## KGa2I2Br5 (P1)
r2SCAN+rVV10 results
net moment: 0.00 μB/atom

## rhombohedral Sr₃Bi₂Te₂S₄ (R3̄m)
r2SCAN+rVV10 results
net moment: 0.00 μB/atom